O* on Si-terminated NbSi2(10-12) pre-covered with 11.7 O nm⁻², in-plane cell area 1.53 nm² by rev-vdW-DF2 (remark: the surface itself rearranges; the layer has a lower arrangement that the search missed; may include a further rebuilding of the surface) → shortest O–Si bond length between adsorbate and surface 1.66 angstrom